Calculated properties

r²SCAN gives tetragonal Al$_{4}$GaPd$_{3}$Ca$_{2}$ in P-4m2 a ΔE$_{f}$ of -0.70 eV per atom.
r2SCAN+rVV10 predicts that monoclinic PbBAsS$_{4}$ in P2$_{1}$ has a number of electrons in occupied 6s states per Pb atom of 1.9, a normalized first moment of the occupied Pb 6s projected density of states about the VBM of -6.72 eV, a number of electrons in occupied 6p states per Pb atom of 1.5, a number of electrons in occupied 2p states per B atom of 2.3, a number of electrons in occupied 4s states per As atom of 1.8 and a normalized first moment of the occupied As 4s projected density of states about the VBM of -9.75 eV.